- ScBi3S6 (#11), neutral Sc-site vacancy (VSc), 40-atom supercell, referenced to the pure elements: r2SCAN formation enthalpy 7.67 eV
- Zr4NiS8 (#12), neutral C at an interstitial site (C_i), 26-atom supercell, referenced to the pure elements: optB88-vdW formation enthalpy 4.73 eV
- ZrTi3Fe4 (#123), neutral Zr antisite on the Fe site (ZrFe), 32-atom supercell, referenced to the pure elements: PBEsol formation enthalpy 2.86 eV
- Ti3AgS6 (#163), neutral Ti self-interstitial (Ti_i), 40-atom supercell, referenced to the pure elements: PBEsol formation enthalpy -1.72 eV
- La2Pt3PdSn2 (#156), neutral La-site vacancy (VLa) (8-fold site), 32-atom supercell, referenced to the pure elements: PBEsol (remark: doubtful) formation enthalpy 4.14 eV
- Sc2IrAg (#225), neutral Sc-site vacancy (VSc), 32-atom supercell, referenced to the pure elements: HSE06 (remark: doubtful: it includes the strain energy of another functional's geometry) formation enthalpy 3.19 eV
- Ta3W2N5 (P-6m2), neutral N vacancy (site 1 of 3), 40-atom cell, from the pure elements: PBEsol (remark: doubtful) formation enthalpy 1.75 eV
- BaLa2S4 (#63), neutral S-site vacancy (VS) (next to 3 La), 28-atom supercell, referenced to the pure elements: PBEsol formation enthalpy 4.12 eV
- InGa2P3 (#146), neutral In antisite on the Ga site (InGa) (site 1 of 2), 24-atom supercell, referenced to the pure elements: PBEsol+D3 (remark: doubtful: it includes the strain energy of another functional's geometry) formation enthalpy 0.57 eV
- IrRhCoAl3 (#25), neutral Ir-site vacancy (VIr) (next to 8 Al, 2 Co and 4 Ir), 48-atom supercell, referenced to the pure elements: PET-OMat-S (machine-learned potential) formation enthalpy 1.66 eV
- HfFe6Zn6 (C2/m), neutral Zn vacancy (site 3 of 3), 26-atom cell, from the pure elements: HSE06 (remark: doubtful: it includes the strain energy of another functional's geometry) formation enthalpy 1.24 eV
- La3IrIn3Sn2 (#157), neutral In-site vacancy (VIn), 27-atom supercell, referenced to the pure elements: r2SCAN formation enthalpy 1.37 eV
- Sb4Te2Se (#12), neutral Te-site vacancy (VTe) (site 1 of 2), 42-atom supercell, referenced to the pure elements: PET-OMAD-S+D3(BJ) (machine-learned potential) formation enthalpy 1.57 eV
- Mg3Ga (#187), neutral Mg self-interstitial (Mg_i), supercell of 48 atoms, under magnesium-rich conditions: PBEsol formation enthalpy 0.27 eV
- CaLaY2Ru (P4/mmm), neutral La vacancy, 30-atom cell, from the pure elements: r2SCAN+SOC (remark: doubtful: it includes the strain energy of another functional's geometry) formation enthalpy 2.26 eV
- Sn2Ge5C (Pm), neutral Sn vacancy (next to 3 Ge and 1 Sn), 32-atom cell, from the pure elements: HSE06 (remark: doubtful: it includes the strain energy of another functional's geometry) formation enthalpy 1.00 eV
- Rb3BiF6 (#146), neutral Rb-site vacancy (VRb) (site 1 of 3), 30-atom supercell, referenced to the pure elements: r2SCAN formation enthalpy 4.79 eV
- LaY3Pd12 (#123), neutral Pd-site vacancy (VPd) (site 3 of 5), 32-atom supercell, referenced to the pure elements: mBEEF (remark: doubtful: it includes the strain energy of another functional's geometry) formation enthalpy 1.61 eV
- ScIn6GaN8 (#12), neutral Ga antisite on the In site (GaIn) (site 2 of 3), 32-atom supercell, referenced to the pure elements: r2SCAN (remark: doubtful: the cells may differ in a second way, such as a distortion that only some of them made, so their differences needn't come from the stated change) formation enthalpy -0.11 eV
- Mo2S3Se (#26), neutral S-site vacancy (VS) (site 2 of 3), 24-atom supercell, referenced to the pure elements: r2SCAN (remark: doubtful: it includes the strain energy of another functional's geometry) formation enthalpy 3.10 eV
- Pt3Se4 (#166), neutral Pt-site vacancy (VPt) (next to 6 Se), supercell of 28 atoms, under selenium-rich conditions: PET-OMat-S (machine-learned potential) (remark: doubtful: it includes the strain energy of another functional's geometry) formation enthalpy 2.28 eV
- IrAsTe (#14), neutral Ir-site vacancy (VIr), 24-atom supercell, referenced to the pure elements: HSE06 (remark: doubtful: it includes the strain energy of another functional's geometry) formation enthalpy 4.23 eV
- Ge2Si (#8), neutral Ge-site vacancy (VGe) (site 1 of 8), supercell of 72 atoms, under germanium-rich conditions: PBEsol (remark: doubtful: a label or description may not fit the structure that was computed) formation enthalpy 2.46 eV
- Au3Ag7Sn (P3m1), neutral Au-on-Ag antisite (next to 7 Ag, 2 Au and 2 Sn), 33-atom cell, from the pure elements: r2SCAN+SOC (remark: doubtful: it includes the strain energy of another functional's geometry) formation enthalpy -0.16 eV
- Hf3Au5 (P4/mmm), neutral Au-on-Hf antisite (10-fold site), 32-atom cell, Au-rich: r2SCAN+SOC (remark: doubtful: it includes the strain energy of another functional's geometry) formation enthalpy 0.02 eV
- Ga3Al3P4Sb2 (#8), neutral Al-site vacancy (VAl) (site 3 of 3), 36-atom supercell, referenced to the pure elements: r2SCAN formation enthalpy 3.13 eV
- Ca2Ir3O8 (R-3m), neutral Ir vacancy, 26-atom cell, from the pure elements: optB88-vdW (remark: doubtful: it includes the strain energy of another functional's geometry) formation enthalpy 2.81 eV
- AuSnSb (F-43m), neutral Cu interstitial, 24-atom cell, from the pure elements: HSE06 (remark: doubtful: it includes the strain energy of another functional's geometry) formation enthalpy 0.78 eV
- Zr3Pd3Zn2Al (#38), neutral Pd self-interstitial (Pd_i), 27-atom supercell, referenced to the pure elements: r2SCAN+SOC (remark: doubtful: it includes the strain energy of another functional's geometry) formation enthalpy 1.12 eV
- Y6RhIn2 (#189), neutral In self-interstitial (In_i), 27-atom supercell, referenced to the pure elements: r2SCAN+SOC (remark: doubtful: it includes the strain energy of another functional's geometry) formation enthalpy -0.03 eV
- Li2SO4 (#63), neutral Li antisite on the S site (LiS), 42-atom supercell, referenced to the pure elements: r2SCAN (remark: doubtful: the run may have ended in a false, metastable or unconverged electronic or spin state) formation enthalpy 10.36 eV
- Nb4GaS8 (#216), neutral Nb-site vacancy (VNb), 26-atom supercell, referenced to the pure elements: PBEsol formation enthalpy 3.89 eV